the study of doping limits (r2SCAN, against HSE06's band edges) run on β-tantalum oxynitride finished: p-type doping limit above the VBM = 2.07 eV, n-type doping limit below the conduction band minimum = -0.29 eV
the study of doping limits (r2SCAN+rVV10, against HSE06's band edges) run on CaSnTe2 (P4/mmm) finished: p-type doping limit above the VBM = -0.85 eV, n-type doping limit below the conduction band minimum = 0.36 eV
the study of doping limits (r2SCAN, against HSE06's band edges) run on cubic ordered In0.0625Ga0.9375N (No. 217) finished: p-type doping limit above the VBM = -0.32 eV, n-type doping limit below the conduction band minimum = -1.16 eV
the study of doping limits (r2SCAN, against HSE06's band edges) run on tetragonal Zn2Ge5N8 (No. 111) finished: p-type doping limit above the VBM = 1.90 eV, n-type doping limit below the conduction band minimum = -0.38 eV
the study of doping limits (r2SCAN+rVV10, against HSE06's band edges) run on Li2MgSnSe4 (Aem2) finished: p-type doping limit above the VBM = 0.97 eV, n-type doping limit below the conduction band minimum = 0.97 eV, lower of the n-type and p-type doping limits = 0.97 eV
the study of doping limits (r2SCAN, against HSE06's band edges) run on monoclinic ordered BeSn0.5Si0.5As2 (No. 7) finished: p-type doping limit above the VBM = -0.57 eV, n-type doping limit below the conduction band minimum = -0.01 eV
the study of doping limits (r2SCAN, against HSE06's band edges) run on orthorhombic YIrO3 (No. 62) finished: p-type doping limit above the VBM = -1.96 eV, n-type doping limit below the conduction band minimum = 1.87 eV
the study of doping limits (r2SCAN+rVV10, against HSE06's band edges) run on WBSe3 (P-3m1) finished: p-type doping limit above the VBM = -1.49 eV, n-type doping limit below the conduction band minimum = -0.64 eV
the study of doping limits (r2SCAN, against HSE06's band edges) run on orthorhombic TiSn3O8 (No. 65) finished: p-type doping limit above the VBM = 1.04 eV, n-type doping limit below the conduction band minimum = -0.67 eV
the study of doping limits (r2SCAN, against HSE06's band edges) run on Ba3O(O2)2 (I4mm) finished: p-type doping limit above the VBM = 0.23 eV
the study of doping limits (r2SCAN, against HSE06's band edges) run on orthorhombic ordered In0.2Ga0.8Sb (No. 36) finished: p-type doping limit above the VBM = -0.95 eV, n-type doping limit below the conduction band minimum = -0.33 eV
the study of doping limits (r2SCAN+rVV10, against HSE06's band edges) run on beta-gallium(III) selenide (No. 9) finished: p-type doping limit above the VBM = -0.08 eV, n-type doping limit below the conduction band minimum = 0.08 eV
the study of doping limits (r2SCAN+rVV10, against HSE06's band edges) run on rhombohedral ordered CdTe0.5Se0.25S0.25 (No. 160) finished: p-type doping limit above the VBM = -0.45 eV, n-type doping limit below the conduction band minimum = -0.66 eV
the study of doping limits (r2SCAN, against HSE06's band edges) run on monoclinic ordered Cd0.5Zn0.5P2 (No. 14) finished: p-type doping limit above the VBM = -0.62 eV, n-type doping limit below the conduction band minimum = -0.34 eV
the study of doping limits (r2SCAN+rVV10, against HSE06's band edges) run on tetragonal NaInTe2 (No. 140) finished: p-type doping limit above the VBM = -0.11 eV, n-type doping limit below the conduction band minimum = 0.16 eV
the study of doping limits (r2SCAN, against HSE06's band edges) run on NiAs-type magnesium selenide (No. 194) finished: p-type doping limit above the VBM = -0.18 eV, n-type doping limit below the conduction band minimum = 0.43 eV, larger of the doping-limit offsets EC − E_lim(n) and E_lim(p) − EV = 0.43 eV